DFT results

RhCuSe$_{4}$ (P2/m), (1 0 0) facet, 19.2 Å thick film; r²SCAN+SOC (remark: doubtful: it includes the strain energy of another functional's geometry); surface formation energy: 0.46 J m⁻²
ScHfIrCu (F$\bar{4}$3m), (1 1 0) facet, 11.4 Å thick film; PBEsol; surface formation energy: 1.65 J m⁻²
SrO$_{3}$ (Aea2), (1 0 0) facet, 11.7 Å thick film; PBEsol; surface formation energy: 0.50 J m⁻²
Mg$_{5}$Cu (P$\bar{6}$2m), (10$\bar{1}$0) facet, 13.8 Å thick film; rVV10 (remark: doubtful: it includes the strain energy of another functional's geometry); surface formation energy: 0.89 J m⁻²
La$_{2}$TaN$_{3}$O (Immm), (1 0 0) facet, 5.9 Å thick film; r²SCAN+rVV10; surface formation energy: 1.77 J m⁻²
Tl$_{2}$Pb$_{2}$Se$_{3}$ (C2/m), (1 1 0) facet, 8.2 Å thick film; r²SCAN; surface formation energy: 0.26 J m⁻²
TaNiCu (P$\bar{6}$m2), (11$\bar{2}$0) facet, 6.2 Å thick film; r²SCAN; surface formation energy: 2.63 J m⁻²
TlMnAsI$_{6}$ (P312), (11$\bar{2}$0) facet, 11.0 Å thick film; PBEsol; surface formation energy: 0.15 J m⁻²
TaSi$_{2}$C$_{3}$ (P3m1), (11$\bar{2}$0) facet, 4.2 Å thick film; r²SCAN; surface formation energy: 1.25 J m⁻²
Pd6SnSb2 (P-62m), (10-10) surface, 6.4 Å film; PBEsol; surface formation energy: 1.22 J m⁻²
NiCuAl$_{2}$ (P4/mmm), (1 1 0) facet, 6.1 Å thick film; PBEsol; surface formation energy: 1.49 J m⁻²
Li$_{2}$TeS$_{3}$ (P2$_{1}$/c), (0 0 1) facet, 3.8 Å thick film; LDA (remark: doubtful: it includes the strain energy of another functional's geometry); surface formation energy: 0.43 J m⁻²
Ti3MoAl2 (P-3m1), (11-20) surface, 8.9 Å film; PBEsol; surface formation energy: 2.32 J m⁻²
CoAl$_{3}$ (P6$_{3}$/mmc), (0001) facet, 15.0 Å thick film; r²SCAN; surface formation energy: 1.72 J m⁻²
HfZrCN (P3m1), (11$\bar{2}$0) facet, 8.0 Å thick film; r²SCAN; surface formation energy: 2.96 J m⁻²
ThCr2Si2-type ErFe2Ge2 (I4/mmm), (100) slab, 5.9 Å film; SevenNet-l3i5 (machine-learned potential); surface formation energy: 1.47 J m⁻²
K$_{2}$S$_{2}$O$_{5}$ (P2$_{1}$/m), (0 1 0) facet, 9.2 Å thick film; r²SCAN+rVV10; surface formation energy: 0.39 J m⁻²
AgCu$_{3}$Al$_{2}$ (P3m1), (11$\bar{2}$0) facet, 8.2 Å thick film; PBEsol; surface formation energy: 1.33 J m⁻²
TaMoN (R3m), (11$\bar{2}$0) facet, 5.9 Å thick film; r²SCAN+SOC (remark: doubtful: it includes the strain energy of another functional's geometry); surface formation energy: 2.66 J m⁻²
VCoSi (P6$_{3}$mc), (11$\bar{2}$0) facet, 7.7 Å thick film; rVV10 (remark: doubtful: it includes the strain energy of another functional's geometry); surface formation energy: 2.67 J m⁻²
NiAg$_{2}$Al$_{4}$ (I4mm), (1 0 0) facet, 4.3 Å thick film; PBEsol; surface formation energy: 1.43 J m⁻²
Ni$_{2}$CuSn$_{4}$ (R$\bar{3}$m), (10$\bar{1}$1) facet, 10.7 Å thick film; HISS (remark: doubtful: it includes the strain energy of another functional's geometry); surface formation energy: 0.95 J m⁻²
HgC4N2H4Br2 (C2/m), (100) surface, 11.9 Å film; LDA (remark: doubtful: it includes the strain energy of another functional's geometry); surface formation energy: 0.10 J m⁻²
TaNi$_{4}$Ga (C2/m), (0 1 0) facet, 3.9 Å thick film; PBEsol; surface formation energy: 2.78 J m⁻²